Computed values

fluorinated monoclinic HfO2(-111) surface (18.3 F/nm²), C atom (bonded to 3 H and O) of intact adsorbed SiMe3(OMe), surface coverage 0.76 nm⁻²
functional: r²SCAN ΔSCF on r²SCAN+rVV10 geometries
remark: its lab check passed, but had no case like this; the surface is metastable, as it has a lower form; a bond of the surface opens
BE(C 1s) relative to E_vac of the surface prior to adsorption (single-line experimental calibration): 293.46 eV

hydroxyl-terminated beta-Ga2O3 (010) surface carrying 5.8 OH/nm² at terminal sites and 5.8 OH/nm² at bridging sites, C atom (in C4H10GaO3; bonded to 3 H and C) of the adsorbed product of the step O-GaEt2* + O3 → O-GaEt(CH2CH2-OOOH)* (earlier: GaEt3 binds at O-H and loses Et as C2H6), surface coverage 0.73 nm⁻²
functional: PBEsol ΔSCF on r²SCAN+rVV10 geometries
remark: its lab check passed, but had no case like this; the product may have lower forms
BE(C 1s) relative to E_vac of the surface prior to adsorption (single-line experimental calibration): 289.54 eV

β-Si3N4 (0001) surface holding 6.0 F atoms and 6.0 NH species per nm², C atom (bonded to H, O and 2 C) of intact adsorbed AlMe2(OiPr), surface coverage 0.67 nm⁻²
functional: HSE06 ΔSCF on r²SCAN+rVV10 geometries
remark: its lab check passed, but had no case like this; at best metastable, as a reacted form is lower
BE(C 1s) relative to E_vac of the surface prior to adsorption (single-line experimental calibration): 291.06 eV

TiN(111) with a mixed O/OH termination (O:OH = 2:1) filling all sites of the next N layer, C atom (in C2H6Al; bonded to 3 H and Al; C-Al 1.95 Å) of the adsorbed product of the step O-H* + AlMe3 → O-AlMe2* + CH4, surface coverage 1.08 nm⁻²
functional: r²SCAN ΔSCF on r²SCAN+rVV10 geometries
remark: its lab check passed, but had no case like this; an idealized termination; the product may have lower forms; the hole is probably overscreened in this small cell
EB(C 1s) (EF = 0, calibrated to one experimental line): 283.37 eV

bare Ti(0001) surface, C atom (in C4H10NSi; bonded to 3 H and N; one of 2 alike) of reacted SiMe2(NMe2)2 (split into C4H10NSi (on Ti), 2 × H (on Ti) and C2H6N (on Ti)), surface coverage 0.84 nm⁻²
functional: r²SCAN ΔSCF on r²SCAN+rVV10 geometries
remark: its lab check passed, but had no case like this; other products may be lower; the hole is probably overscreened in this small cell; a charge-transfer final state, so the main line may lie higher
EB(C 1s) (EF = 0, calibrated to one experimental line): 286.09 eV

Ru(0001) surface with a 1/4 ML p(2×2) oxygen adlayer in hcp hollow sites, C atom (in a molecule with no bond to the surface; bonded to 3 H and Si; C-Si 1.86 Å; one of 2 alike) of intact adsorbed SiMe3(OEt), surface coverage 0.99 nm⁻²
functional: PBEsol ΔSCF on r²SCAN+rVV10 geometries
remark: its lab check passed, but had no case like this; the hole is probably overscreened in this small cell
EB(C 1s) (EF = 0, calibrated to one experimental line): 284.42 eV

bare Ta(110) surface, C atom (in CH2O; bonded to 2 H and O, and to 2 Ta of the surface) of the adsorbed product of the step OMe* → H2C=O* + H* (earlier: OMe is adsorbed alone), surface coverage 0.81 nm⁻²
functional: PBEsol ΔSCF on r²SCAN+rVV10 geometries
remark: the product may have lower forms
EB(C 1s) (EF = 0, calibrated to one experimental line): 285.36 eV

clean monoclinic ZrO2(-111) surface, C atom (in C2H6N; bonded to 3 H and N; C-N 1.43 Å) of the adsorbed product of the step Hf(NMe2)3* → Hf(NMe2)2* + NMe2* (earlier: Hf(NMe2)4 dissociates at its bond to NMe2), surface coverage 0.75 nm⁻²
functional: PBEsol ΔSCF on r²SCAN+rVV10 geometries
remark: its lab check passed, but had no case like this; the product may have lower forms
BE(C 1s) relative to E_vac of the surface prior to adsorption (single-line experimental calibration): 291.03 eV